Calculated properties

| Formula | Space group | Functional | Remark | Energy of formation [eV per atom] | experiment |
|---|---|---|---|---|---|
| rubidium oxide | R3̄m, rhombohedral | hybrid DFT (HSE06) | doubtful: it includes the strain energy of another functional's geometry | -0.86 | Rb2O (Fm-3m): formation enthalpy = -78.9 kcal/mol, or -1.14 eV/atom (marked doubtful in source) |